Simulation summary

Formula & Symmetry & System & Functional & Volume [Å³/atom] \\
\hline
CoNiO$_2$ & No. 166 & +1.2% biaxial strain parallel to (0001) & optB88-vdW & 9.8 \\
Mg$_2$Pt & No. 225 & - & LDA & 19.4 \\
ordered Cd$_{0.5}$Zn$_{0.5}$Se & No. 115 & -1% biaxial strain parallel to (001) & LDA & 24.0 \\
Sc2SeTe & P63/mmc & - & r2SCAN-L & 23.1 \\
ordered Ga$_{0.6}$Al$_{0.4}$As & No. 160 & - & r2SCAN & 22.8 \\
Zr$_3$CuN & No. 47 & - & MACE-MPA-0 (machine-learned potential) & 17.2 \\
HfLa$_2$CaO$_6$ & No. 146 & - & SevenNet-l3i5 (machine-learned potential) & 15.2 \\
SnGaV$_4$ & No. 123 & - & PBEsol & 14.4 \\
AlB$_2$P$_2$As & No. 119 & -1% biaxial strain parallel to (001) & r2SCAN & 14.9 \\
ScSrPO & No. 26 & - & SG4 & 23.1 \\
PtNb$_2$Si$_2$ & No. 71 & - & MACE-MPA-0 (machine-learned potential) & 15.2 \\
In3Al2AsSb4 & R3m & at 3 GPa & SevenNet-l3i5 (machine-learned potential) & 30.7 \\
ZnAgCuSiSe$_4$ & No. 82 & - & LDA & 21.4 \\
La2Sc2Ge2N & I4/mmm & - & PBEsol & 21.4 \\
BeGePAs & Cc & - & LDA & 18.0 \\
TaAsO5 & P4/n & - & rMS-RPBEl & 13.2 \\
Th$_3$Te$_3$H$_3$IBr$_2$ & No. 8 & - & r2SCAN+D3(BJ) & 27.3 \\
In$_3$RhIrTi$_3$ & No. 174 & - & PET-MAD-S 1.6 (machine-learned potential) & 17.6 \\
Hf3S3Se2Te & P3m1 & +2.25% biaxial strain in the (0001) plane & r2SCAN+D3(BJ)-ATM & 25.7 \\
InCo$_2$Cr & No. 225 & - & r2SCAN+rVV10 & 12.9 \\
PdGeS$_4$ & No. 10 & under an applied pressure of 8 GPa & r2SCAN+rVV10 & 17.0 \\
CdZnZrSc & No. 139 & - & PBEsol & 19.5 \\
ordered In$_{0.2}$Ga$_{0.8}$P & No. 160 & - & r2SCAN & 21.3 \\
Li$_3$PSSe$_3$ & No. 8 & - & optB88-vdW & 22.5 \\